r2SCAN meta-GGA gives Sn at the symmetric (10-11)[1-210] tilt GB in Ru (hcp) (substituted for Ru, areal solute concentration 1.52 atoms/nm²) a shortest Sn-Ru distance of 2.67 Å, a Bader charge of the Sn solute of 0.63 e and an expansion normal to the boundary, relative to the clean one of 0.06 Å.